Calculated properties

When BeZn3SeS3 (space group Pmm2, No. 25) is calculated with optB88-vdW, the V/N is 19.3 Å^3/atom.

We ran DFT (PBEsol) on In3NSb2 (space group I-4m2) and found that its N(E) within ~0.2 eV of EF is 0.345 states/eV per atom.

We ran DFT (PBEsol) on SrFe2Sb2 (space group P-3m1, No. 164) and found that its C13 is 55.45 GPa, its C33 is 101.2 GPa, its C44 is 33.53 GPa, its maximum spin magnetic moment on a single atom is 2.417 Bohr magnetons, its VRH Poisson's ratio is 0.364 and its polycrystalline longitudinal sound velocity is 3.644 km/s.

We ran HSE06 hybrid DFT on BaSnF6 (space group Fm-3m, No. 225) (biaxially strained by +0.8% in the (001) plane) (remark: without LO-TO splitting) and found that its highest-frequency Γ mode without LO–TO splitting is 597 1/cm.

When AgCl3 (space group R-3m) is calculated with HSE06 hybrid DFT, the volumetric mass density is 3.192 g cm⁻³, the mean nearest-neighbour distance is 2.400 Å, the a-axis length is 4.210 Å, the lattice constant c is 21.78 Å and the average first-shell bond length around the Cl site is 2.580 Å.

We ran r2SCAN meta-GGA on TlSbTeO6 (space group P312) and found that its V/N is 16.7 Å^3/atom.

We ran DFT (PBEsol) on Zr3FeRh2 (space group P4/mmm, No. 123) and found that its net magnetic moment μ is 0.11 μB/atom.

When RbInS2 (space group I4/mcm) is calculated with AM05, the effective mass of electrons is 0.28 m_0.